Calculated properties

r2SCAN+D3(BJ) gives the (100) surface of Zn5S4Te [I-4] (4.3 Å film) a calculated VBM–CBM gap of 2.18 eV.
r2SCAN meta-GGA predicts that the Sr4SbTe2Cl(100) surface [I4/mmm, No. 139] (thickness t = 6.5 Å) has a calculated VBM–CBM gap of 1.75 eV.
HSE06 hybrid DFT predicts that the CaMgIn(001) surface [Pnma, No. 62] (thickness t = 13.1 Å) has a calculated VBM–CBM gap of 0.00 eV.
HSE12s gives Ti2VAu [Ama2, No. 40] a calculated VBM–CBM gap of 0.00 eV.
HSE06 hybrid DFT predicts that the TiPd5Cu2(100) surface [I4/mmm, No. 139] (thickness t = 9.8 Å) has a calculated VBM–CBM gap of 0.00 eV.
HSEsol gives ScAl2B3N6 [P31m, No. 157] a calculated VBM–CBM gap of 4.82 eV.
DFT (PBEsol) predicts that Pb2CdSe3 [P-3m1, No. 164] has a calculated VBM–CBM gap of 0.34 eV.
HSE06 hybrid DFT gives the Cd4HgS2Se3(11-20) surface [R3m, No. 160] (thickness t = 4.2 Å) a calculated VBM–CBM gap of 2.65 eV.
HSE06 hybrid DFT predicts that the (100) surface of InPd4Sb3 [Imm2] (8.1 Å film) has a calculated VBM–CBM gap of 0.00 eV.
vdW-DF2 gives Li4Ba4BiSb3 [I4mm] a calculated VBM–CBM gap of 0.45 eV.
HSEsol predicts that RhNi3 [I4/mmm, No. 139] has a calculated VBM–CBM gap of 0.00 eV.
DFT-LDA predicts that ZrMoGe [Pnma, No. 62] has a calculated VBM–CBM gap of 0.00 eV.